First-principles data

1. WSO2 (Cmmm): GGA-PBEsol density of states within about 0.4 eV of the Fermi energy 0.287 states/eV per atom, highest zone-center phonon frequency of the computed cell 922.3 cm⁻¹
2. Sc2TiInN (P4/mmm): optPBE-vdW density of states within about 0.4 eV of the Fermi energy 0.729 states/eV per atom
3. Zr3Pd4P4 (I-42m): HSE density of states within about 0.4 eV of the Fermi energy 0.168 states/eV per atom
4. rutile-type ruthenia: SCAN+rVV10 density of states within about 0.4 eV of the Fermi energy 0.565 states/eV per atom
5. Rh4Cu (I4/m): HSE density of states within about 0.4 eV of the Fermi energy 0.837 states/eV per atom, VRH shear modulus G 126.2 GPa, E_VRH 324.6 GPa, second-order elastic constant C11 394.1 GPa, second-order elastic constant C12 177.3 GPa, second-order elastic constant C13 191.8 GPa
6. TaGe (Cmmm): GGA-PBEsol density of states within about 0.4 eV of the Fermi energy 0.671 states/eV per atom, highest zone-center phonon frequency of the computed cell 260.0 cm⁻¹
7. La2Rh3Ni (R-3m): HSE12s density of states within about 0.4 eV of the Fermi energy 0.472 states/eV per atom
8. Hf3Rh3Ni2B (P-62m): vdW-DF2 density of states within about 0.4 eV of the Fermi energy 0.546 states/eV per atom
9. MnFe3Au2C2 (Pm): DFT-LDA density of states within about 0.4 eV of the Fermi energy 0.724 states/eV per atom, near-EF spin polarization -52.95 %, largest local spin magnetic moment μ_spin 2.369 Bohr magnetons
10. IrNi2InB (P4/mmm): DFT-LDA density of states within about 0.4 eV of the Fermi energy 0.455 states/eV per atom
11. Co4Ni (I4/m): DFT-LDA density of states within about 0.4 eV of the Fermi energy 1.274 states/eV per atom, near-EF spin polarization -51.44 %, largest local spin magnetic moment μ_spin 1.569 Bohr magnetons
12. Nb4Rh4Sn3Sb (P-43m), ε_biax = +1% in the (111) plane, all other strains zero: r2SCAN+SOC density of states within about 0.4 eV of the Fermi energy 0.889 states/eV per atom, strain energy per atom 4.586 meV atom⁻¹, avg. in-plane stress (+ = tension) 3.632 GPa
13. Au3LiZn2 (P4/mmm): LAK density of states within about 0.4 eV of the Fermi energy 0.242 states/eV per atom
14. Mn2NiPt9 (P-3m1), +1.6% isotropic strain within the (0001) plane: r²SCAN density of states within about 0.4 eV of the Fermi energy 0.829 states/eV per atom, near-EF spin polarization -9.72 %, largest local spin magnetic moment μ_spin 4.163 Bohr magnetons, strain energy per atom 8.958 meV atom⁻¹, avg. in-plane stress (+ = tension) 5.715 GPa
15. La3SbBiAs (C2/c), at a pressure of 1.5 GPa: DFT-LDA density of states within about 0.4 eV of the Fermi energy 0.210 states/eV per atom
16. NiAgBi2 (P-3m1): HSEsol density of states within about 0.4 eV of the Fermi energy 0.309 states/eV per atom
17. Pd4InGaAl4 (C2/m): r²SCAN density of states within about 0.4 eV of the Fermi energy 0.239 states/eV per atom, highest zone-center phonon frequency of the computed cell 333.7 cm⁻¹, enthalpy of mixing ΔH_mix from the P-3m1 end members Pd2GaAl2 and Pd2InAl2 4.280 meV atom⁻¹
18. TaNb5N6 (P-6m2): r²SCAN density of states within about 0.4 eV of the Fermi energy 0.193 states/eV per atom
19. IrAgCu3 (Cm): DFT-LDA density of states within about 0.4 eV of the Fermi energy 0.513 states/eV per atom
20. Mg3HgRhNi (C2): GGA-PBEsol density of states within about 0.4 eV of the Fermi energy 0.471 states/eV per atom, VRH shear modulus G 27.43 GPa, E_VRH 72.42 GPa, highest zone-center phonon frequency of the computed cell 318.4 cm⁻¹, enthalpy of mixing ΔH_mix from the I422 end members Mg4RhNi and Hg4RhNi -55.02 meV atom⁻¹, polycrystalline Poisson's ratio ν (Hill average) 0.320
21. Sr5CaAg4Zn2 (C2/m): DFT-LDA density of states within about 0.4 eV of the Fermi energy 0.754 states/eV per atom
22. Ti4GeSi7 (P4mm), on the lattice of W4GeSi7: r2SCAN+SOC density of states within about 0.4 eV of the Fermi energy 0.789 states/eV per atom
23. Mg2ScWSO5 (P1): r²SCAN density of states within about 0.4 eV of the Fermi energy 0.387 states/eV per atom, highest zone-center phonon frequency of the computed cell 719.1 cm⁻¹, enthalpy of mixing ΔH_mix from the R3 end members Mg2ScWO6 and Mg2ScWS6 78.76 meV atom⁻¹
24. HfFeS2 (P-31m): DFT-LDA (remark: not the ground state) density of states within about 0.4 eV of the Fermi energy 0.832 states/eV per atom, near-EF spin polarization -41.05 %, largest local spin magnetic moment μ_spin 2.588 Bohr magnetons
25. La4ZrPb3O4 (I4mm): GGA-PBEsol density of states within about 0.4 eV of the Fermi energy 0.443 states/eV per atom
26. WSe2 (tungsten(IV) selenide) (P42/mnm): OFR2 density of states within about 0.4 eV of the Fermi energy 0.615 states/eV per atom
27. NiAs-type IrSn: WC density of states within about 0.4 eV of the Fermi energy 0.455 states/eV per atom
28. Cr2Ni3Pt3 (Fmmm): AM05 density of states within about 0.4 eV of the Fermi energy 1.261 states/eV per atom, near-EF spin polarization 64.23 %, largest local spin magnetic moment μ_spin 2.435 Bohr magnetons
29. Ir4Ni (I4/m): r2SCAN+rVV10 density of states within about 0.4 eV of the Fermi energy 1.131 states/eV per atom
30. SiC2P4 (Pn-3m): GGA-PBEsol density of states within about 0.4 eV of the Fermi energy 0.691 states/eV per atom
31. HfZrTi2Ta4Ge4 (Amm2), at a pressure of 4 GPa: r²SCAN density of states within about 0.4 eV of the Fermi energy 0.498 states/eV per atom
32. W3Pt6Co2Cu (Cmmm): optB88-vdW density of states within about 0.4 eV of the Fermi energy 0.955 states/eV per atom, near-EF spin polarization -44.72 %, largest local spin magnetic moment μ_spin 1.812 Bohr magnetons